Computed values

hexagonal CN2Zr3 [P-6m2, No. 187] by PBEsol => DOS near EF (about ±0.4 eV) 0.261 states/eV per atom
orthorhombic Bi2O7Sr2 [Imma, No. 74] by r2SCAN => formation energy from the elements -1.91 eV/atom
monoclinic CdPb6SnTe8 [P2/m, No. 10] by r2SCAN => formation energy from the elements -0.46 eV/atom
trigonal MgMnO6Te [P312, No. 149] by PBEsol (remark: not the ground state) => elastic constant C33 157.0 GPa, elastic constant C44 54.98 GPa, highest spin moment of any atom 2.645 Bohr magnetons, MAE (positive for easy axis) 0.014 meV atom⁻¹, Ku 0.214 MJ/m³, mL (most magnetic element) -0.020 Bohr magnetons
tetragonal CeFTe [P4/nmm, No. 129] by vdW-DF2 => DOS near EF (about ±0.2 eV) 1.854 states/eV per atom, spin polarization near the Fermi level 100 %, highest spin moment of any atom 1.005 Bohr magnetons
monoclinic Ag3Fr4NaS4 [C2/m, No. 12] by PBEsol => volume per atom 34.0 Å3/atom
trigonal PtSe2Te2V [P3m1, No. 156] by r2SCAN+D3(BJ) => net magnetic moment μ 0.25 μB/atom
TiFe3Al2 [P4/mmm] by EAM (force field) => lowest zone-center optical phonon frequency (negative if imaginary) 114.8 1/cm
trigonal Mg2S4Si [P-3m1, No. 164], ε_[11-20] = -1%, uniaxial by PET-OMat-S+D3(BJ) (machine-learned potential) => volume per atom 19.3 Å3/atom
tetragonal CuNi2PtRu4 [P4mm, No. 99] by HSE06 => elastic constant C33 328.4 GPa, elastic constant C44 176.4 GPa, Hill-averaged Poisson ratio 0.306, longitudinal sound speed in the polycrystalline material 5.829 km s⁻¹, aggregate shear-wave velocity VS 3.081 km s⁻¹, Debye temperature (elastic) 439.7 K
orthorhombic AgAlO2, -1% isotropic strain within the (001) plane by r2SCAN => median optical transition energy E_med 8.419 eV, strain energy 1.360 meV atom⁻¹, mean in-plane stress σ∥ (positive = tensile) -1.543 GPa
orthorhombic As2MoTi [Pmc2_1, No. 26], ε_[001] = +2%, uniaxial by r2SCAN => volume per atom 16.9 Å3/atom
monoclinic Ag2SrTe2 [C2/c, No. 15] by HSE06 => calculated smallest valence-to-conduction band gap at the same k-point 1.819 eV, hole effective mass (harmonic mean over directions) 0.407 m_e
Cu2GeTe3 [Imm2] by PET-MAD-S 1.6 (machine-learned potential) => volume per atom 26.9 Å3/atom
tetragonal GeLi2MgS4 [I-42m, No. 121] by r2SCAN-L (remark: doubtful) => hole effective mass (harmonic mean over directions) 1.668 m_e
trigonal ordered W0.5Mo0.5S0.5SeTe0.5 [P3m1, No. 156], -2% isotropic strain within the (0001) plane by r2SCAN+D3(BJ) => strain energy 12.83 meV atom⁻¹, mean in-plane stress σ∥ (positive = tensile) -4.970 GPa